Simulation summary

LAK + Boltzmann transport with a constant mean free path gives fcc barium (r2SCAN-optimized geometry) (remark: not checked against measurements; the lattice has imaginary phonons at 295 K in one or more functionals) an orbital magnetoresistance with the field perpendicular to the current (three-axis average, field × mean free path = 100 T nm) of 11 %, an orbital magnetoresistance with the field perpendicular to the current (three-axis average, field × mean free path = 1000 T nm) of 280 %, a longitudinal Lorentz-force magnetoresistance Δρ/ρ0 (three-axis mean, B × mean free path = 100 T nm) of 11 % and a longitudinal Lorentz-force magnetoresistance Δρ/ρ0 (three-axis mean, B × mean free path = 1000 T nm) of 150 %. r²SCAN + Boltzmann transport with a constant mean free path gives Lu5Si3 in P63/mcm, no. 193 (r2SCAN-optimized geometry) (remark: not checked against measurements) an orbital magnetoresistance with the field perpendicular to the current (three-axis average, field × mean free path = 100 T nm) of 1.9 %, an orbital magnetoresistance with the field perpendicular to the current (three-axis average, field × mean free path = 1000 T nm) of 40 %, a longitudinal Lorentz-force magnetoresistance Δρ/ρ0 (three-axis mean, B × mean free path = 100 T nm) of 0.67 % and a longitudinal Lorentz-force magnetoresistance Δρ/ρ0 (three-axis mean, B × mean free path = 1000 T nm) of 12 %. r²SCAN + Boltzmann transport with a constant mean free path gives dimolybdenum nitride in I41/amd, no. 141 (r2SCAN-optimized geometry) (remark: not checked against measurements; the lattice has imaginary phonons at 295 K in one or more functionals) an orbital magnetoresistance with the field perpendicular to the current (three-axis average, field × mean free path = 100 T nm) of 1.5 %, an orbital magnetoresistance with the field perpendicular to the current (three-axis average, field × mean free path = 1000 T nm) of 44 %, a longitudinal Lorentz-force magnetoresistance Δρ/ρ0 (three-axis mean, B × mean free path = 100 T nm) of 0.72 % and a longitudinal Lorentz-force magnetoresistance Δρ/ρ0 (three-axis mean, B × mean free path = 1000 T nm) of 20 %. r²SCAN + Boltzmann transport with a constant mean free path gives Pt5SiSb in P4/mmm (r2SCAN structure) (remark: not checked against measurements) an orbital magnetoresistance with the field perpendicular to the current (three-axis average, field × mean free path = 100 T nm) of 1.2 %, an orbital magnetoresistance with the field perpendicular to the current (three-axis average, field × mean free path = 1000 T nm) of 34 %, a longitudinal Lorentz-force magnetoresistance Δρ/ρ0 (three-axis mean, B × mean free path = 100 T nm) of 0.46 % and a longitudinal Lorentz-force magnetoresistance Δρ/ρ0 (three-axis mean, B × mean free path = 1000 T nm) of 13 %. r²SCAN + Boltzmann transport with a constant mean free path gives Au2PbP2 in Cmcm (r2SCAN structure, axes a < c < b) (remark: not checked against measurements) an orbital magnetoresistance with the field perpendicular to the current (three-axis average, field × mean free path = 100 T nm) of 1.7 %, an orbital magnetoresistance with the field perpendicular to the current (three-axis average, field × mean free path = 1000 T nm) of 39 %, a longitudinal Lorentz-force magnetoresistance Δρ/ρ0 (three-axis mean, B × mean free path = 100 T nm) of 0.68 % and a longitudinal Lorentz-force magnetoresistance Δρ/ρ0 (three-axis mean, B × mean free path = 1000 T nm) of 12 %. PBEsol + Boltzmann transport with a constant mean free path gives SrTl2 in P63/mmc, no. 194 (r2SCAN-optimized geometry) (remark: not checked against measurements) an orbital magnetoresistance with the field perpendicular to the current (three-axis average, field × mean free path = 100 T nm) of 3.9 %, an orbital magnetoresistance with the field perpendicular to the current (three-axis average, field × mean free path = 1000 T nm) of 110 %, a longitudinal Lorentz-force magnetoresistance Δρ/ρ0 (three-axis mean, B × mean free path = 100 T nm) of 1.6 % and a longitudinal Lorentz-force magnetoresistance Δρ/ρ0 (three-axis mean, B × mean free path = 1000 T nm) of 22 %. PBEsol + Boltzmann transport with a constant mean free path predicts that LiBi in P4/mmm, no. 123 (r2SCAN-optimized geometry) (remark: not checked against measurements) has an orbital magnetoresistance with the field perpendicular to the current (three-axis average, field × mean free path = 100 T nm) of 1.0 %, an orbital magnetoresistance with the field perpendicular to the current (three-axis average, field × mean free path = 1000 T nm) of 27 %, a longitudinal Lorentz-force magnetoresistance Δρ/ρ0 (three-axis mean, B × mean free path = 100 T nm) of 0.22 % and a longitudinal Lorentz-force magnetoresistance Δρ/ρ0 (three-axis mean, B × mean free path = 1000 T nm) of 5.6 %. PBEsol + Boltzmann transport with a constant mean free path gives 1T-titanium ditelluride (r2SCAN-optimized geometry) (remark: not checked against measurements; without dispersion, so weakly bound layers or chains may lie too far apart; the lattice has imaginary phonons at 295 K in one or more functionals) an orbital magnetoresistance with the field perpendicular to the current (three-axis average, field × mean free path = 100 T nm) of 2.3 %, an orbital magnetoresistance with the field perpendicular to the current (three-axis average, field × mean free path = 1000 T nm) of 69 %, a longitudinal Lorentz-force magnetoresistance Δρ/ρ0 (three-axis mean, B × mean free path = 100 T nm) of 0.65 % and a longitudinal Lorentz-force magnetoresistance Δρ/ρ0 (three-axis mean, B × mean free path = 1000 T nm) of 11 %. PBEsol + Boltzmann transport with a constant mean free path gives Pt5GaP in P4/mmm (r2SCAN structure) (remark: not checked against measurements; the lattice has imaginary phonons at 295 K in one or more functionals) an orbital magnetoresistance with the field perpendicular to the current (three-axis average, field × mean free path = 100 T nm) of 1.4 %, an orbital magnetoresistance with the field perpendicular to the current (three-axis average, field × mean free path = 1000 T nm) of 45 %, a longitudinal Lorentz-force magnetoresistance Δρ/ρ0 (three-axis mean, B × mean free path = 100 T nm) of 0.41 % and a longitudinal Lorentz-force magnetoresistance Δρ/ρ0 (three-axis mean, B × mean free path = 1000 T nm) of 9.0 %. PBEsol + Boltzmann transport with a constant mean free path gives Lu3Pd2Ga9 in Immm, no. 71 (r2SCAN-optimized geometry with lattice parameters a < b < c) (remark: not checked against measurements) an orbital magnetoresistance with the field perpendicular to the current (three-axis average, field × mean free path = 100 T nm) of 3.7 %, an orbital magnetoresistance with the field perpendicular to the current (three-axis average, field × mean free path = 1000 T nm) of 80 %, a longitudinal Lorentz-force magnetoresistance Δρ/ρ0 (three-axis mean, B × mean free path = 100 T nm) of 1.4 % and a longitudinal Lorentz-force magnetoresistance Δρ/ρ0 (three-axis mean, B × mean free path = 1000 T nm) of 20 %. r²SCAN with spin–orbit coupling + Boltzmann transport with a constant mean free path predicts that NiAs-type IrSn (r2SCAN-optimized geometry) (remark: not checked against measurements) has an orbital magnetoresistance with the field perpendicular to the current (three-axis average, field × mean free path = 100 T nm) of 1.0 %, an orbital magnetoresistance with the field perpendicular to the current (three-axis average, field × mean free path = 1000 T nm) of 31 %, a longitudinal Lorentz-force magnetoresistance Δρ/ρ0 (three-axis mean, B × mean free path = 100 T nm) of 0.32 % and a longitudinal Lorentz-force magnetoresistance Δρ/ρ0 (three-axis mean, B × mean free path = 1000 T nm) of 8.0 %. LAK + Boltzmann transport with a constant mean free path gives Mo3Te4 in R-3, no. 148 (r2SCAN-optimized geometry) (remark: not checked against measurements) an orbital magnetoresistance with the field perpendicular to the current (three-axis average, field × mean free path = 100 T nm) of 6.0 %, an orbital magnetoresistance with the field perpendicular to the current (three-axis average, field × mean free path = 1000 T nm) of 130 %, a longitudinal Lorentz-force magnetoresistance Δρ/ρ0 (three-axis mean, B × mean free path = 100 T nm) of 3.1 % and a longitudinal Lorentz-force magnetoresistance Δρ/ρ0 (three-axis mean, B × mean free path = 1000 T nm) of 49 %.